First-principles data

Al5CuY6 in Cmmm by DFT (r2SCAN) => shear modulus 34.5 GPa, Young's modulus 88.4 GPa, Poisson ratio 0.28, density 4.38 g/cm³, hydrostatic bulk modulus 67.2 GPa, universal anisotropy index 4.4
Zn4MgY5 in P4/mmm by DFT (r2SCAN) => shear modulus 32.9 GPa, Young's modulus 83.2 GPa, Poisson ratio 0.26, density 5.13 g/cm³, hydrostatic bulk modulus 58.5 GPa, universal anisotropy index 1.1
Al8Ga3Sr3 in Immm by DFT (r2SCAN) => shear modulus 31.3 GPa, Young's modulus 78.0 GPa, Poisson ratio 0.25, density 3.73 g/cm³, hydrostatic bulk modulus 51.0 GPa, universal anisotropy index 0.23
AlAgCa6 in I4/mmm by DFT (r2SCAN) => shear modulus 14.8 GPa, Young's modulus 36.9 GPa, Poisson ratio 0.25, density 2.28 g/cm³, hydrostatic bulk modulus 24.2 GPa, universal anisotropy index 0.70
C4H12Br4Se2Te in P21/c by r2SCAN+rVV10 => shear modulus 4.0 GPa, Young's modulus 10.7 GPa, Poisson ratio 0.33, density 3.12 g/cm³, hydrostatic bulk modulus 9.6 GPa, universal anisotropy index 4.3
Y4CuZn2Ga in R-3m by DFT (r2SCAN) => shear modulus 36.8 GPa, Young's modulus 93.7 GPa, Poisson ratio 0.27, density 5.78 g/cm³, hydrostatic bulk modulus 68.5 GPa, universal anisotropy index 0.38
AgInSiSe4 in I-4 by r2SCAN+rVV10 => shear modulus 13.4 GPa, Young's modulus 35.6 GPa, Poisson ratio 0.33, density 5.01 g/cm³, hydrostatic bulk modulus 33.8 GPa, universal anisotropy index 1.4
Zn7Ta6 in R-3m by DFT (r2SCAN) => shear modulus 112 GPa, Young's modulus 278 GPa, Poisson ratio 0.24, density 12.9 g/cm³, hydrostatic bulk modulus 180 GPa, universal anisotropy index 0.05